Q: What does r²SCAN+rVV10 give for the reaction Si-O + HF → Si-F + H-O of one molecule with one Si-O bond in organosilicate glass (SiCOH) with two methyl groups to three Si (modelled as Si27C18O45H54) (at one 1.64 Å bond picked for a low transition state, with the attacked Si bonded to 3 O and 1 C, and the leaving O to 2 Si at an angle of 127° to the bond, before the molecule comes) (remark: the glass is a bond-switching model)?
A: The Bader charge on the attacked Si atom is 3.14 e and the Bader charge of the leaving oxygen is -1.64 e.

Q: What does r²SCAN+rVV10 give for the reaction Si-O + H2O → Si-OH + H-O of one molecule with one Si-O bond in densified a-SiO2 (at one 1.64 Å bond picked for a low product, with the attacked Si bonded to 4 O, and the leaving O to 2 Si at an angle of 123° to the bond, with the molecule beside it, before it reacts) (remark: the glass is a bond-switching model)?
A: The Bader charge on the attacked Si atom is 3.28 e, the Bader charge of the leaving oxygen is -1.63 e, the atoms-in-molecules (AIM) net charge of the molecule's oxygen is -1.38 e and the partial charge (Bader) on the transferred H is 0.69 e.

Q: What does r²SCAN+rVV10 give for the reaction Si-Si + HF → Si-F + H-Si of one molecule with one Si-Si bond in amorphous hydrogenated silicon carbide (a-SiC:H) containing 42 at.% hydrogen (Si40C44H60 model) (at one 2.47 Å bond picked for a low transition state, with the attacked Si bonded to 3 C and 1 Si, and the leaving Si to 3 C and 1 Si at angles of 101°, 110° and 119° to the bond, before the molecule comes) (remark: the glass is a bond-switching model)?
A: The Bader charge on the attacked Si atom is 2.02 e and the Bader charge of the leaving silicon is 1.96 e.

Task: estimate the r²SCAN+rVV10 result for the reaction Si-O + H2O → Si-OH + H-O of one molecule with one Si-O bond in a-SiOCN containing 11 at.% H (Si40O40N18C10H14 cell) (reactant complex, for one Si–O bond (1.68 Å, Si–O–Si angle 133°) chosen for a low-lying TS, with 2 O and 2 C around the attacked Si and 2 Si around the leaving O) (remark: the glass is a bond-switching model).
Answer: Bader charge on the attacked Si atom 3.03 e, Bader charge of the leaving oxygen -1.64 e, atoms-in-molecules (AIM) net charge of the molecule's oxygen -1.37 e and partial charge (Bader) on the transferred H 0.65 e

Q: What does r²SCAN+rVV10 give for the reaction Si-C + HBr → Si-Br + H-C of one molecule with one Si-C bond in amorphous SiCN:H dielectric whose H atomic fraction is 39% (represented by Si36N22C28H54) (at one 1.89 Å bond picked for a low transition state, with the attacked Si bonded to 1 H, 2 N and 1 C, and the leaving C to 1 H and 3 Si at angles of 99°, 112° and 124° to the bond, with the molecule beside it, before it reacts) (remark: the glass is a bond-switching model)?
A: The Bader charge on the attacked Si atom is 2.89 e, the Bader charge of the leaving carbon is -2.06 e, the atoms-in-molecules (AIM) net charge of the molecule's bromine is -0.24 e and the partial charge (Bader) on the transferred H is 0.19 e.

Q: What does r²SCAN+rVV10 give for the reaction Si-N + H2 → Si-H + H-N of one molecule with one Si-N bond in a-SiN:H ([H] = 20 at.%, cell composition Si44N62H26) (at one 1.78 Å bond picked for a low product, with the attacked Si bonded to 4 N, and the leaving N to 3 Si at angles of 124° and 124° to the bond, at the transition state) (remark: the glass is a bond-switching model; other bonds change too)?
A: The Bader charge on the attacked Si atom is 3.06 e, the Bader charge of the leaving nitrogen is -2.14 e, the atoms-in-molecules (AIM) net charge of the molecule's attacking hydrogen is -0.44 e and the partial charge (Bader) on the transferred H is 0.26 e.

Task: estimate the r²SCAN+rVV10 result for the reaction Si-F + NH3 → Si-NH2 + HF of one molecule with one Si-F bond in fluorosilicate glass (SiOF) with 7% F (modelled as Si36F8O68) (at one 1.58 Å bond picked as typical, with the attacked Si bonded to F at 1.58, O at 1.61, O at 1.61 and O at 1.61 Å, and the leaving F to 1 Si, with the molecule beside it, before it reacts) (remark: the glass is a bond-switching model).
Answer: Bader charge on the attacked Si atom 3.28 e, Bader charge of the leaving fluorine -0.86 e, atoms-in-molecules (AIM) net charge of the molecule's nitrogen -1.29 e and partial charge (Bader) on the transferred H 0.46 e